[GGA-PBEsol] ordered TiGe₀.₂₅Si₁.₇₅ (C2, monoclinic), under uniaxial strain of +3% in the [001] direction, other dimensions fixed (remark: doubtful: the average over energy may be far from the value at the Fermi level itself, and can even change the other way): density of states within about 0.4 eV of the Fermi level = 0.363 states/eV per atom